crystal	case	theory	remark	result
bare (110)-oriented molybdenum surface	C atom (bonded to 3 H and Si) of intact adsorbed SiMeCl3, adsorbed at a surface density of 0.89 × 10¹⁴ per cm²	r2SCAN ΔSCF on r2SCAN+rVV10 geometries	not checked against measurements; at best metastable, as a reacted form is lower	core-level C 1s binding-energy shift (relative to C bonded to 3 H and Si in gaseous SiMeCl3, after adding the adsorbate-free surface's work function) -1.23 eV; initial-state part of the C 1s shift (relative to C bonded to 3 H and Si in gaseous SiMeCl3, after adding the adsorbate-free surface's work function) 0.94 eV; final-state (screening) part of the C 1s shift (relative to C bonded to 3 H and Si in gaseous SiMeCl3, after adding the adsorbate-free surface's work function) -2.17 eV
bare hexagonal La2O3(0001)	C atom (in C5H7O2; bonded to H and 2 C) of reacted acetylacetone (enol) (split into C5H7O2 (on La) and H (on O)), coverage 0.83 per nm²	r2SCAN ΔSCF on r2SCAN+rVV10 geometries	not checked against measurements; other products may be lower; a little less sure, as it converged slowly	C 1s BE shift (ref. C bound to H and 2 C in Hacac vapor) -1.10 eV; final-state (screening) part of the C 1s shift (relative to C bonded to H and 2 C in gaseous Hacac) -1.31 eV
amorphous HfO2 with 6.7 OH per nm²	C atom (in C6H17HfN2O; bonded to 3 H and N; one of 2 alike) of the adsorbed product of the step O-Hf(NEtMe)3* + H2O → O-Hf(NEtMe)2(OH)* + HNEtMe (earlier: Hf(NEtMe)4 binds at O-H and loses NEtMe as HNEtMe), coverage 0.84 per nm²	HSE06 ΔSCF on r2SCAN+rVV10 geometries	not checked against measurements; one small patch, and a learned potential made the glass; the product may have lower forms	core-level shift of C 1s, referenced to C bonded to 3 H and N in isolated Hf(NEtMe)4, mean of 4 such atoms -1.15 eV
(101) surface of α-cristobalite SiO2 with a single-silanol density of 4.9 nm⁻²	C atom (bonded to H, 2 C and Al; one of 3 alike) of intact adsorbed Al(iPr)3, adsorbed at a surface density of 0.61 × 10¹⁴ per cm²	r2SCAN ΔSCF on r2SCAN+rVV10 geometries	not checked against measurements	core-level C 1s binding-energy shift (relative to C bonded to H, 2 C and Al in gaseous Al(iPr)3) -0.85 eV; initial-state part of the C 1s shift (relative to C bonded to H, 2 C and Al in gaseous Al(iPr)3) -0.37 eV; final-state (screening) part of the C 1s shift (relative to C bonded to H, 2 C and Al in gaseous Al(iPr)3) -0.48 eV
amorphous Ta2O5 surface at a coverage of 4.7 OH per nm²	C atom (in C3H8AlO2; bonded to H, O and 2 C) of the adsorbed product of the step O-AlMe(OiPr)* + H2O → O-Al(OH)(OiPr)* + CH4 (earlier: AlMe2(OiPr) monomer binds at O-H and loses Me as CH4), adsorbed at a surface density of 0.79 × 10¹⁴ per cm²	r2SCAN ΔSCF on r2SCAN+rVV10 geometries	not checked against measurements; one small patch, and a learned potential made the glass; the surface is metastable, as it has a lower form; the product may have lower forms	C 1s binding energy shift relative to C bonded to H, O and 2 C in gas-phase AlMe2(OiPr) -1.13 eV; initial-state part of the C 1s shift (relative to C bonded to H, O and 2 C in gaseous AlMe2(OiPr)) -0.32 eV; ΔBE_fs(C 1s) relative to C bonded to H, O and 2 C in gas-phase AlMe2(OiPr) -0.81 eV
pristine β-Si3N4(0001)	C atom (bonded to 3 C and N; C-C 1.53 Å, C-N 1.56 Å) of intact adsorbed SiH2(NHtBu)2, adsorbed at a surface density of 0.67 × 10¹⁴ per cm²	HSE06 ΔSCF on r2SCAN+rVV10 geometries	not checked against measurements; the surface is metastable, as it has a lower form; partly dissociated, with a bond stretched by over 18%; at best metastable, as a reacted form is lower	core-level C 1s binding-energy shift (relative to C bonded to N and 3 C in gaseous SiH2(NHtBu)2) 0.74 eV
p(2×2)-O/Ir(111) (0.25 ML, fcc hollow)	C atom (in C9H15Pt; bonded to 3 H and Pt; 4.0 Å above the adsorbate-free surface's top heavy atom; one of 2 alike) of the adsorbed product of the step Pt(MeCp)Me3 → C9H15Pt* + H* (Pt(MeCp)Me3 dissociates at a C-H bond of the ring's methyl), adsorbed at a surface density of 0.98 × 10¹⁴ per cm²	r2SCAN ΔSCF on r2SCAN+rVV10 geometries	not checked against measurements; the product may have lower forms; a charge-transfer final state, so the main line may lie higher	C 1s XPS chemical shift vs. C bonded to 3 H and Pt in gas-phase (MeCp)PtMe3 (adsorbate-free surface work function added) 0.35 eV
SiO2 (nitrided) on SiC (4H polytype, polar planes)	C atom (bonded to 4 Si at 1.83 to 1.90 Å; 2.2 Å from the defect's centre; 4.0 Å into the 4H-SiC from the interface at the Si face (0001) of 4H-SiC) at interstitial H (charge -1; 2.5 Å into the 4H-SiC from the interface at the Si face (0001) of 4H-SiC) in a stack	HSE06 ΔSCF	atoms' shifts narrowly missed their lab check; one small model of the interface	EB(C 1s, with defect) − EB(C 1s, same atom without defect) -0.75 eV